HSE run on SiC (Imm2, orthorhombic), ε_biax = +2.25% in the (010) plane finished: calculated Eg^dir = 2.536 eV [experimental value: unstrained SiC (cubic, F-43m): smallest direct gap = 6.0 eV (300 K)]